DFT results

Crystal  Symmetry  Functional  Remark  Heat of formation [eV atom⁻¹]
NbW₃Mo₂  #123  HSE06  doubtful: it includes the strain energy of another functional's geometry  -0.07